Simulation summary

PBE gives NaInI2O6 in Pc (+1.5% biaxial strain in the (001) plane) a computed minimum direct band gap of 1.076 eV.